Simulation summary

[DFT-LDA] IrRu4 [P-3m1, No. 164], uniaxial [0001] strain of -1.5%, laterally clamped: density of states within about 0.2 eV of the Fermi level = 0.805 states/eV per atom
[MACE-MPA-0 (machine-learned potential)] CdCl6Sn, two-dimensional structure (remark: without LO-TO splitting): highest zone-center phonon frequency = 291 cm⁻¹
[PET-OMat-S (machine-learned potential)] GeNiPtSi [Pm, No. 6]: formation energy = -0.5 eV per atom
[DFT-LDA] Ru6CN2 [P312], on the lattice of Ta6CN2: density of states within about 0.2 eV of the Fermi level = 1.281 states/eV per atom